First-principles data

| formula | system | functional | N-I distance (center to ligand) [Å] | I-N-I angle [degrees] |
|---|---|---|---|---|
| gaseous NI3⁺ | doublet, cation of: nitrogen triiodide | ωB97X-D3(BJ) | 1.993 | 120 |